Task: estimate the r²SCAN+U result for CoCr2TiO6 [R3, rhombohedral].
Answer: conduction-band effective mass parallel to the ab plane 7.2 m0 and electron m* (∥ c) 5.1 m0

Task: estimate the r²SCAN result for NiGeS [Pca21, orthorhombic].
Answer: pressure coefficient of the band gap dE_g/dP -3.6 meV/GPa, calculated volume deformation potential of the band gap aV 0.45 eV, calculated hydrostatic deformation potential of the lowest direct gap (dE/d ln V) 0.41 eV and hydrostatic bulk modulus 125 GPa

Task: estimate the r²SCAN+rVV10 result for CdUBr6 [C2/m, monoclinic].
Answer: mean Bader atomic volume of cadmium 17.0 Å^3, mean Bader atomic volume of uranium 19.9 Å^3 and mean Bader atomic volume of bromine 38.3 Å^3

Q: What does r²SCAN give for ordered Sr0.25Ca0.75Rh2 [R3m, rhombohedral]?
A: The μ_0M_s is 0.11 T and the spin polarization at the Fermi level is -35 %.

Q: What does r²SCAN give for Y2MnNi3Ge4 [P-4m2, tetragonal]?
A: The nearest-neighbour Ni–Ge distance is 2.34 Å, the nearest-neighbour Mn–Ge distance is 2.48 Å and the nearest-neighbour Y–Ge distance is 3.06 Å.

Task: estimate the r²SCAN result for LaZn4Ga3 [P4/mmm, tetragonal].
Answer: partial DOS of La 5d states at EF per eV and La atom 0.46, partial DOS of La 4f states at EF per eV and La atom 0.089, partial DOS of Zn 3d states at EF per eV and Zn atom 0.010, partial DOS of Ga 4s states at EF per eV and Ga atom 0.030 and partial DOS of Ga 4p states at EF per eV and Ga atom 0.31

Q: What does r²SCAN give for Bi2NpO6 [Pnnm]?
A: The a-axis hole mass mh,a is 37 m0.

Task: estimate the r²SCAN result for Ru2NbAl [P4/mmm, tetragonal].
Answer: lightness (L*) 80, a* coordinate in CIELAB color space -3, CIELAB b* -1 and metric chroma C*ab 3

Task: estimate the r²SCAN+U result for Ni(NO3)3 [Ima2, orthorhombic].
Answer: volume per atom 15.8 Å^3/atom

Q: What does r²SCAN give for Ba2PbTeO6 [C2/m]?
A: The energy spacing of the two uppermost valence bands is 1.03 eV.

Task: estimate the r²SCAN result for Mn3Si2Se6 [P-31c, trigonal].
Answer: C11 105 GPa, C12 32.9 GPa, C13 22.1 GPa, C33 67.2 GPa, C44 21.1 GPa and C15 2.8 GPa

Q: What does r²SCAN give for Sr2Cu3Zn5 [P-4m2, tetragonal]?
A: The partial DOS of Sr 4d states at EF per eV and Sr atom is 0.66, the partial DOS of Cu 3d states at EF per eV and Cu atom is 0.068 and the partial DOS of Zn 3d states at EF per eV and Zn atom is 0.006.